First-principles data

clean Ru(0001), reaction [CH3S]* + HfCp(NMe2)3 → NMe2* + [CH3S]Hf(C5H5)(NMe2)2 (HfCp(NMe2)3 = (cyclopentadienyl)tris(dimethylamido)hafnium) at a full inhibitor layer of methanethiol (bound by MeSH → CH3S* + ½ H2; 6.3 per nm²), less one molecule per cell,, cell footprint 1.57 nm² by optB88-vdW//r2SCAN+rVV10 (remark: not checked against measurements; the separated products may be too high) -> reaction energy between isolated reactants and isolated products 1.13 eV
reaction PhEt* + O* → cyclo[C(CHCH3)CHCHCHCHCH]* + OH* on Mo(111), PhEt: ethylbenzene by rev-vdW-DF2 (remark: not checked against measurements) -> ΔrE for separately adsorbed species 0.09 eV